Calculated properties

methylated amorphous SiO2 as a model for SiOCH, with 2.8 Si–CH3 nm⁻² and 1.4 OH nm⁻², reaction O-H* + SiH3(nBu) → O-SiH2(nBu)* + H2 (SiH3(nBu) = butylsilane), 1.45 nm² periodic slab, gas held at 10 Pa | transition-state theory on rev-vdW-DF2//r²SCAN+rVV10 (remark: not checked against measurements; one patch of a glass that a learned potential made; the slab may have a lower form) | log10 k_des (k_des in s⁻¹) for the gaseous product at 250 °C: 12.9